Simulation summary

compound & method & remark & E_th (thermochemical, 0 K) [eV] \\
\hline
the gas-phase dissociative electron attachment e⁻ + Co(CO)(NO)(OH2) → Co(CO)(OH2) + NO⁻ & B2GP-PLYP-D3(BJ)//ωB97X-D3(BJ) & not checked against measurements; spin-contaminated; an electronic state is unsure & 1.66 \\
the gas-phase dissociative electron attachment e⁻ + SiCl(NH3) → Si(NH3) + Cl⁻ & ωB97M-V//ωB97X-D3(BJ) & not checked against measurements & 0.82 \\
the gas-phase dissociative ionization e⁻ + PbI3 → PbI2⁺ (rearranged) + I + 2 e⁻ & B2GP-PLYP-D3(BJ)//ωB97X-D3(BJ) & not checked against measurements & 9.18 \\
gas-phase reaction e + TeS → S⁺ + Te + 2e & CCSD(T)//ωB97X-D3(BJ) & not checked against measurements & 13.38 \\